Simulation summary

r²SCAN+rVV10 gives K₄Y₃NpS₈ (R3̄m) a number of electrons in occupied 3p states per K atom of 6.0, a potassium 3p band centre (filled states only, valence band top at zero) of -14.38 eV, a number of electrons in occupied 4d states per Y atom of 1.7, a number of electrons in occupied 6d states per Np atom of 2.0, a number of electrons in occupied 5f states per Np atom of 4.2 and a neptunium 5f band centre (filled states only, valence band top at zero) of -0.44 eV.
r2SCAN predicts that CaAu₅Zn (I4̄m2) has a number of electrons in occupied 5d states per Au atom of 9.8, an EF-referenced center of mass of the occupied Au 5d partial DOS of -4.60 eV, a number of electrons in occupied 3d states per Zn atom of 10 and an EF-referenced center of mass of the occupied Zn 3d partial DOS of -7.56 eV.
r²SCAN+U gives Ba₂CuAlF₉ (P2₁) a number of electrons in occupied 2p states per F atom of 5.8 and a fluorine 2p band centre (filled states only, valence band top at zero) of -3.10 eV.
r2SCAN predicts that Hf6ZnAs2 (P-62m) has a number of electrons in occupied 5d states per Hf atom of 3.2, an EF-referenced center of mass of the occupied Hf 5d partial DOS of -1.87 eV, a number of electrons in occupied 3d states per Zn atom of 9.9, an EF-referenced center of mass of the occupied Zn 3d partial DOS of -7.45 eV, a number of electrons in occupied 4s states per As atom of 1.5 and an EF-referenced center of mass of the occupied As 4s partial DOS of -12.00 eV.